Computed values

Fe$_{4}$PdPt$_{3}$ (C222)
functional: PBEsol
energy of mixing from FePt and FePd in the I41/amd structure: -8.407 meV/atom
Poisson's ratio (Hill average): 0.333
longitudinal speed of sound in a polycrystal: 4.865 km/s
transverse speed of sound in a polycrystal: 2.436 km/s
elastic Debye temperature: 342.6 K